AlSi23C23N [Pm] by evGW0 => computed bandgap energy 3.25 eV